Formula; Space group; System; Method; Remark; Surface energy [J/m2]
Sc4RhInGa2 (11-20) surface; R-3m, No. 166; 11.8 Å film; MACE-MPA-0 (machine-learned potential); -; 1.02
Cs2HOCl (010) surface; P21/m, No. 11; 9.3 Å film; DFT (r2SCAN); -; 0.20
TaPd2Zn (110) surface; P4/mmm, No. 123; 4.0 Å film; r²SCAN+SOC; doubtful: it includes the strain energy of another functional's geometry; 2.03
LaAuZn2Ge; I4mm; (100) surface, 6.3 Å film; DFT (r2SCAN); doubtful: the cell's symmetry or starting geometry may have kept it from a lower structure; 1.21
CrCoB (110) surface; Fmmm, No. 69; 5.3 Å film; DFT (r2SCAN); doubtful; 2.80
Mg3MnO4; I4/mmm; (100) surface, 6.4 Å film; SevenNet-0 (machine-learned potential); not the ground state; 0.72
BaRhB (100) surface; P4/nmm, No. 129; 9.7 Å film; DFT (PBEsol); -; 1.09
β-strontium cyanamide (10-10) surface; -; 3.4 Å film; hybrid DFT (HSE06); -; 0.71
Pd6ZnSi (100) surface; I4/mmm, No. 139; 6.1 Å film; r²SCAN+rVV10; doubtful: it includes the strain energy of another functional's geometry; 1.75
EuPdP (11-20) surface; P63/mmc, No. 194; 8.2 Å film; MACE-MPA-0 (machine-learned potential); -; 1.07
Ti5Pt4Pd (110) surface; P4/mmm, No. 123; 5.9 Å film; DFT (PBEsol); -; 2.31
PdAgZn2 (110) surface; P4/mmm, No. 123; 4.0 Å film; DFT (PBEsol); -; 1.29
NiAu2In (100) surface; I4/mmm, No. 139; 8.1 Å film; DFT (LDA); doubtful: it includes the strain energy of another functional's geometry; 1.64
Sc4N2Se3 (010) surface; C2/m, No. 12; 3.7 Å film; DFT (r2SCAN); -; 0.79
Ca5Ag4Zn (101) surface; P4/mmm, No. 123; 7.2 Å film; DFT (r2SCAN); -; 0.77
TaMo6; R-3; (11-20) surface, 11.8 Å film; r²SCAN+SOC; doubtful: it includes the strain energy of another functional's geometry; 3.28